InCoSc2 (space group Fm-3m, no. 225)
functional: r²SCAN
maximum magnetic moment on an individual atom: 1.79 μB
spontaneous magnetization: 0.00 T
spin polarization ratio at the Fermi energy (absolute value): 0.00 %
magnetic energy difference ΔE = E_other − EFM (lowest-energy other order): -19 meV per magnetic atom